HSE06 run on Cd₂Sr₂SbAsF₂ (Pmma, no. 51), carriers: holes finished: m_h* in the lightest direction (HSE06) = 0.31 m_0, assured hole density-of-states effective mass (HSE06) = 1.02 m_0, N_v*K* for holes (HSE06) = 3.8, assured hole Fermi surface complexity factor (HSE06) = 3.3, minimum vertical separation between the two highest valence bands near the VBM (HSE06) = 0.27 eV